Calculated properties

| Crystal | Symmetry | Functional | Result |
|---|---|---|---|
| C₂₀H₃₀N₁₀P₂PtS₂ | P1̄ | r2SCAN+rVV10 | computed direct band gap 2.67 eV; computed electronic band gap Eg with SOC included 2.64 eV |
| C₆H₉N₁₅O₄ | P1̄ | r2SCAN+rVV10 | electron occupation of the 2p subshell per nitrogen atom 3.1; normalized first moment of the occupied N 2p projected density of states about the VBM -5.80 eV |